First-principles data

Cl-covered Si₀.₅Ge₀.₅(100)(2×1) (two Cl per dimer, one on each atom), one impact of a neutral 25 eV Xe atom, normal incidence, aim point 0.1 Å from the highest-lying Si, line–atom distances 0.64 Å (Cl, 1.9 Å above top) and 0.10 Å (Si, at top), 0 K slab by r2SCAN molecular dynamics (remark: not checked against measurements; one trajectory, not a mean) => kinetic energy of the reflected Xe 1.86 eV, share of its energy that the reflected Xe keeps 7.4 %, exit angle of the reflected Xe (from the normal) 10 degrees, scattering angle of the reflected Xe (from its incident direction) 170 degrees